{"formula": "alpha-Ga2O3", "sg": "R-3c, #167", "case": "Mg_{Ga} center", "xc": "DFT-r2SCAN", "magnesium Bader net charge at a total defect charge of +1 [e]": 1.75, "magnesium Bader net charge at a total defect charge of -1 [e]": 1.75}
{"formula": "amorphous HfO2 with 6.7 OH per nm²", "case": "reaction O-H* + Ru(dmbd)(CO)3 → O-Ru(CO)3(dmbd·H)* (Ru(dmbd)(CO)3 = tricarbonyl(2,3-dimethylbutadiene)ruthenium), 1.19 nm² cell", "xc": "ωB97M-V//r2SCAN+rVV10", "remark": "not checked against measurements; one patch of a glass that a learned potential made", "reaction energy with the products still adsorbed and the surface annealed, referenced to the separated reactants [eV]": 0.00}
{"formula": "Cu substituting for Si at the Σ5 (310)[001] symmetric tilt grain boundary in diamond-cubic Si", "case": "substituting for Si 1.0 Å from the boundary plane, charge 0, one solute atom per 0.94 nm²", "xc": "DFT-r2SCAN", "remark": "not checked against measurements", "solute binding energy relative to a substitutional site in bulk Si, negative if bound [eV]": -0.26}
{"formula": "Ir self-diffusion along the coincidence interface of Ir(111) with two sheets of graphene", "case": "13:16 surface unit cell match, twist angle 13.9°, graphene strain -0.5% and -0.5%", "xc": "r2SCAN+rVV10", "remark": "the same calculation in r2SCAN missed its lab check; an idealized interface", "Q ∥ [-101] (incl. any defect formation) [eV]": 2.00, "Q ∥ [1-21] (incl. any defect formation) [eV]": 2.00, "change in diffusion activation energy from bulk to boundary (direction of lowest activation energy) [eV]": -2.61}